Calculated properties

Calculations on gray As (R-3m) (+2.4% biaxial strain in the (0001) plane) with r²SCAN+D3(BJ) yield a lowest q = 0 optical phonon frequency ν_opt (minus sign if imaginary) of 161.4 1/cm.

Calculations on WTaCo8Al2 (P3m1) with EAM (force field) yield a lowest q = 0 optical phonon frequency ν_opt (minus sign if imaginary) of 34.46 1/cm.

Calculations on RbMgAgTe2 (I-4m2) with AM05 yield a lowest q = 0 optical phonon frequency ν_opt (minus sign if imaginary) of 44.82 1/cm.

With EAM (force field), we obtain for Cu2PtAl3 (P4/mmm) (remark: doubtful: it relaxed to a cell whose proportions differ from the given one's by over 8%) a lowest q = 0 optical phonon frequency ν_opt (minus sign if imaginary) of 82.01 1/cm.

With GGA-PBEsol, we obtain for Mg2SnSiN4 (I-4) (-4.5% biaxial strain in the (001) plane) a lowest q = 0 optical phonon frequency ν_opt (minus sign if imaginary) of 209.2 1/cm, a mean high-frequency relative permittivity of 5.248, a directionally averaged long-wavelength refractive index of 2.291 and a ne − no of 0.093.

With LDA, we obtain for V3Ge (Pm-3n) (on the lattice of V3Sn) a lowest q = 0 optical phonon frequency ν_opt (minus sign if imaginary) of 96.09 1/cm.

With SevenNet-0 (machine-learned potential), we obtain for Pd8Ge2Bi (C2/m) a lowest q = 0 optical phonon frequency ν_opt (minus sign if imaginary) of 49.71 1/cm.

Calculations on HfNiGe (P4/nmm) with MACE-MPA-0 (machine-learned potential) yield a lowest q = 0 optical phonon frequency ν_opt (minus sign if imaginary) of 77.88 1/cm.

With PET-OMAD-S (machine-learned potential), we obtain for Hf6MoSi (Pm-3) a lowest q = 0 optical phonon frequency ν_opt (minus sign if imaginary) of 51.13 1/cm.

Calculations on Ta8Pt (I4/mmm) with EAM (force field) yield a lowest q = 0 optical phonon frequency ν_opt (minus sign if imaginary) of 60.54 1/cm.

Calculations on La2PtGa10 (I4/mmm) with MACE-MPA-0 (machine-learned potential) yield a lowest q = 0 optical phonon frequency ν_opt (minus sign if imaginary) of 31.12 1/cm.

Calculations on CsGaCl3 (Pm-3m) with LDA yield a lowest q = 0 optical phonon frequency ν_opt (minus sign if imaginary) of 61.68 1/cm.

Calculations on K2ZnSnSe4 (I-42m) with r²SCAN yield a lowest q = 0 optical phonon frequency ν_opt (minus sign if imaginary) of 74.52 1/cm.

Calculations on UPt2In (Fm-3m) with GGA-PBEsol (remark: not the ground state) yield a lowest q = 0 optical phonon frequency ν_opt (minus sign if imaginary) of 48.99 1/cm.

With SevenNet-l3i5 (machine-learned potential), we obtain for Fe7Ru (Fm-3m) a lowest q = 0 optical phonon frequency ν_opt (minus sign if imaginary) of 32.13 1/cm.

With GGA-PBEsol, we obtain for Zr2Pd2InP (I-42d) a lowest q = 0 optical phonon frequency ν_opt (minus sign if imaginary) of 94.91 1/cm.

With GGA-PBEsol, we obtain for KSeO4 (P-1) a lowest q = 0 optical phonon frequency ν_opt (minus sign if imaginary) of 45.87 1/cm, a mean high-frequency relative permittivity of 2.533 and a directionally averaged long-wavelength refractive index of 1.592.

With GGA-PBEsol, we obtain for Y2TaP3O (Immm) a lowest q = 0 optical phonon frequency ν_opt (minus sign if imaginary) of -111.0 1/cm.

With GGA-PBEsol, we obtain for Cr6SnP (Pm-3) a lowest q = 0 optical phonon frequency ν_opt (minus sign if imaginary) of 151.8 1/cm.

Calculations on Ru2Ni3PtAl6 (P4/mmm) with GGA-PBEsol yield a lowest q = 0 optical phonon frequency ν_opt (minus sign if imaginary) of 63.36 1/cm.

Calculations on Y3TaS7 (Cmcm) with MACE-MPA-0 (machine-learned potential) yield a lowest q = 0 optical phonon frequency ν_opt (minus sign if imaginary) of -70.30 1/cm.

Calculations on CaCrBr6 (R-3) with GGA-PBEsol yield a lowest q = 0 optical phonon frequency ν_opt (minus sign if imaginary) of 59.83 1/cm.

Calculations on HfNbZrS6 (R3) with rVV10 yield a lowest q = 0 optical phonon frequency ν_opt (minus sign if imaginary) of 60.14 1/cm.

With PET-OMAD-S (machine-learned potential), we obtain for Zr3MoC4 (I4/mmm) a lowest q = 0 optical phonon frequency ν_opt (minus sign if imaginary) of 157.2 1/cm.